DFT results

Compound, Space group, System, Functional, Ground-state Bader charge of Hf [e], Hf Bader charge variation ΔQ with respect to the perfect lattice [e]
monoclinic hafnium oxide, #14, "Vac_O–Zr_Hf complex, charge +2, on the O site with 3 Hf at 2.04 to 2.14 Å, atom: Hf with 6 O at 2.02 to 2.15 Å, 2.3 Å from the defect", r2SCAN, 2.61, -0.04